Crystal & Space group & System & Method & Result \\
\hline
orthorhombic Pd₅Mg & Cmmm, no. 65 & +1.2% (001) biaxial strain & rMS-RPBEl & electronic DOS in a window of about ±0.2 eV centered on the Fermi energy 1.011 states/eV per atom; strain energy 2.008 meV per atom; direction-averaged in-plane stress σip (positive for tension) 1.630 GPa \\
rhombohedral InGeTe₂ & R3̄m, no. 166 & - & GGA-PBEsol & electronic DOS in a window of about ±0.2 eV centered on the Fermi energy 0.413 states/eV per atom; average Fermi velocity 7.502 10⁵ m/s; isotropically averaged Drude plasma energy 5.315 eV; bare in-plane plasma frequency ωp,ab 5.249 eV; c-axis unscreened plasma energy 5.446 eV; direction-averaged ρλ 15.12 10⁻¹⁶ Ω m² \\
rhombohedral ordered Sr₀.₅Ca₀.₅Br & R3̄m, no. 166 & uniaxial [11̄00] strain of -3% & GGA-PBEsol & electronic DOS in a window of about ±0.2 eV centered on the Fermi energy 0.606 states/eV per atom; average Fermi velocity 3.383 10⁵ m/s; strain energy 1.941 meV per atom; uniaxial tensile stress (negative in compression) -0.539 GPa \\
Ti2RhAl3 & P3m1 & - & r²SCAN & electronic DOS in a window of about ±0.2 eV centered on the Fermi energy 0.537 states/eV per atom; isotropically averaged Drude plasma energy 3.091 eV; bare in-plane plasma frequency ωp,ab 3.704 eV; c-axis unscreened plasma energy 1.108 eV; direction-averaged ρλ 21.52 10⁻¹⁶ Ω m²; in-plane ρλ product 15.15 10⁻¹⁶ Ω m² \\